Calculated properties

* amorphous InGaZnO4, O atom (of a hydroxyl; neighbours Ga at 1.88 Å (which has 4 O), Zn at 2.09 Å (5 O), Zn at 2.25 Å (5 O); H at 0.974 Å; 0.97 Å from the defect) at interstitial H (charge +1; as a hydroxyl; nearest metals Ga at 2.4 Å, Zn at 2.5 Å, Zn at 2.7 Å, Zn at 2.8 Å and Ga at 3.0 Å): r²SCAN (remark: such values missed their lab check; a learned potential made the glass) ¹⁷O quadrupolar coupling constant C_Q -6.09 MHz, EFG asymmetry parameter η 0.87